Calculated properties

Within r²SCAN+rVV10, the band of the O-H stretch of weakly hydrogen-bonded OH bonded to Si (the lower in wavenumber of 2 such; one mode per cell) at the reacting site before the step Mg-O-H* + Hf(NMe2)4 → Mg-O-Hf(NMe2)3* + HNMe2 (earlier: MgCp2 binds at O-H and loses Cp as CpH, then H2O replaces the grafted group's Cp with OH, releasing CpH) on (101) surface of α-cristobalite SiO₂ with 4.9 Q³ silanols/nm² (1.6 nm² cell) (remark: other bonds also changed, which the equation doesn't show) is found to have a mean bond distance of the stretching bonds of 0.972 Å, a longitudinal interatomic force constant (Cartesian IFC) of the bond of 45.8 eV/Å² and a dHB(H···O) of 2.28 Å.